the entrance-channel complex of the gas-phase RhCl3 + SiH2Cl2 → Rh(SiHCl2)Cl2 + HCl silylation (spin singlet) was studied in ωB97X-D3(BJ), where its bond length d_Rh–Cl of the additional bond between the two reacting species equals 2.54 Å, its MBO of the extra Rh–Cl bond between the two reactants equals 0.35, its bond length d_Rh–H of the additional bond between the two reacting species equals 1.72 Å, its MBO of the extra Rh–H bond between the two reactants equals 0.33 and its total Hirshfeld charge of the reactant 1 fragment equals -0.22 e.